Computed values

Within PET-OMat-S (machine-learned potential), Al8NbTi2 (space group Cm) is found to have an average volume per atom of 16.1 Å³ per atom.
Within DFT-LDA, a (10-10) slab of NiAs-type BiNi (14.2 Å thick film) is found to have a calculated Eg of 0.00 eV. Experiment gives bulk BiNi (B8_1, P63/mmc) a band gap of 0 eV (a metal, no gap).
Within DFT (PBE), the point defect V_Mo⁰ in MoTaN2 (space group P-3m1) (calculated in a cell of 36 atoms) is found to have an average DOS within approximately ±0.4 eV of the Fermi level of 0.347 states/eV per atom.
A (11-20) slab of SnMgN2 (space group P3m1) (8.6 Å thick film) was studied in vdW-DF2, where its ionization energy equals 5.25 eV.
A neutral Pd vacancy in C15 Laves phase BaPd2 (space group Fd-3m) (24-atom cell) was studied in DFT (PBEsol), where its average DOS within approximately ±0.4 eV of the Fermi level equals 0.289 states/eV per atom.
The (11-20) surface of InAlO3 (space group R3c) (10.4 Å film) was studied in DFT (PBE), where its average nearest-neighbor distance ⟨dNN⟩ equals 1.922 Å, its separation of the film's two opposite outermost atomic planes equals 9.665 Å and its minimum atomic pair distance r_min equals 1.807 Å.
C15 NbCo2 (space group Fd-3m) was studied in DFT (PBE), where its a equals 6.718 Å. As measured, NbCo2 (Fd-3m) has a = 6.76 Å (C15).
ordered Si0.625Ge0.375 (space group P1) was studied in GFN1-xTB (tight binding), where its average DOS within approximately ±0.4 eV of the Fermi level equals 0.172 states/eV per atom and its enthalpy of mixing ΔH_mix with respect to pure Ia-3 silicon and Ia-3 germanium equals -79.20 meV atom⁻¹.
WNbS2Se2 (space group Pm) was studied in GFN1-xTB (tight binding), where its average DOS within approximately ±0.4 eV of the Fermi level equals 0.602 states/eV per atom.
The point defect V_Cu⁰ (3-fold site) in covellite CuS (in the sulfur-rich limit, using a cell of 36 atoms) was studied in PBE+D4 (remark: doubtful: it includes the strain energy of another functional's geometry), where its formation energy equals 0.30 eV.
A sheet of Ga4Al2Se3S3 was studied in r2SCAN meta-GGA (remark: doubtful: it includes the strain energy of another functional's geometry), where its mixing enthalpy ΔH_mix with respect to Ga2SeS and Al2SeS in the same 2D structure equals -2.105 meV atom⁻¹.
A (001) slab of rock-salt CdS (space group Fm-3m) (13.6 Å thick film) was studied in DFT (PBEsol), where its average nearest-neighbor distance ⟨dNN⟩ equals 2.659 Å, its separation of the film's two opposite outermost atomic planes equals 10.90 Å and its minimum atomic pair distance r_min equals 2.608 Å.